Simulation summary

Task: estimate the PBEsol result for trigonal BaAlSnH in P3m1, No. 156.
Answer: volume per atom 23.4 A^3/atom